{"compound": "full-Heusler Ru2CrGe", "system": "double counting: fixed, kelvin: 600, wavelength: 633", "method": "r²SCAN+DMFT at 600 K with a fixed double counting, paramagnetic, from the conductivity under 0.5 eV", "DMFT plasma frequency from the optical conductivity below 0.5 eV [eV]": 1.20}
{"compound": "Ni5SnSe2", "space_group": "I4/mmm", "method": "r²SCAN", "incompressibility [GPa]": 42}
{"compound": "V3N2", "space_group": "R-3c", "method": "r²SCAN", "phonon contribution to the resistivity at T = 300 K along the best-conducting axis [uOhm cm]": 52.96}
{"compound": "Au4GeO4", "space_group": "P42/n", "method": "r²SCAN", "mass density [g/cm3]": 10.86, "energy relative to the most stable decomposition products [meV/atom]": 190, "cohesive energy per atom [eV/atom]": 3.68}
{"compound": "Ga2AlTe3", "space_group": "C2/m", "method": "r²SCAN+rVV10", "lattice thermal conductivity along the a axis at 300 K from the Boltzmann transport equation with r2SCAN [W/(m·K)]": 1.98, "lattice thermal conductivity along the b axis at 300 K (BTE, r2SCAN) [W/(m·K)]": 10.42, "phonon thermal conductivity along the c axis at 300 K from r2SCAN Boltzmann transport calculations [W/(m·K)]": 2.54, "cutoff MFP giving half of the total lattice thermal conductivity at 300 K by the BTE with the r2SCAN meta-GGA [nm]": 59.8, "four-phonon contribution to the total scattering rate of heat-carrying phonons at 300 K (BTE, r2SCAN) [%]": 8.3, "maximum directional lattice thermal conductivity at 300 K from the Boltzmann transport equation with r2SCAN [W/(m·K)]": 10.42}
{"compound": "Ag3NbTe4", "space_group": "P-43m", "method": "r²SCAN+rVV10", "modulus of rigidity (G) [GPa]": 11, "Young's modulus [GPa]": 29}
{"compound": "bcc Fe", "method": "r²SCAN, with independent particles", "optical constant k of the film at 193 nm": 1.54, "film RI at 193 nm": 0.81, "layer thickness d (OD = 3, λ = 193 nm) [nm]": 74}
{"compound": "Mg6Se5S", "space_group": "P31m", "system": "(0001)-oriented surface", "method": "r²SCAN", "γ_surf [J/m^2]": 0.66}
{"compound": "VFeAs2", "space_group": "P21/m", "method": "r²SCAN", "site magnetic moment (max.) [μB]": 2.58, "saturation magnetization [T]": 0.00, "abs((N_↑ − N_↓)/(N_↑ + N_↓)) at EF [%]": 0.00, "energy gain of the FM state over the most stable alternative spin configuration [meV per magnetic atom]": -64}
{"compound": "Y2Ni2Se", "space_group": "R-3m", "method": "r²SCAN", "E_form [eV/atom]": -1.06}
{"compound": "olivine LiScGeO4", "method": "r²SCAN+U", "mass density [g/cm3]": 3.95, "energy relative to the most stable decomposition products [meV/atom]": 5}
{"compound": "rock salt YTe", "method": "PBEsol", "mass density [g/cm3]": 6.40, "energy relative to the most stable decomposition products [meV/atom]": 38, "total DOS at the Fermi energy [per eV per atom]": 0.57}
{"compound": "Cd2GeS4", "space_group": "I-4", "method": "r²SCAN", "atomic volume [Å^3/atom]": 23.9}
{"compound": "Dy2O2(CO3)", "space_group": "Cmcm", "method": "r²SCAN", "modulus of rigidity (G) [GPa]": 60, "Young's modulus [GPa]": 158}
{"compound": "Hf2Ti3N4", "space_group": "P-3m1", "method": "r²SCAN+DMFT at 600 K with no U on the anions, paramagnetic, from the conductivity under 0.5 eV", "DMFT plasma frequency from the optical conductivity below 0.5 eV [eV]": 5.04}
{"compound": "Sr2GaTaO6", "space_group": "I4/m", "method": "HSE06", "HSE06 BTE lattice thermal conductivity κL in the best-conducting direction at 300 K [W/(m·K)]": 4.66}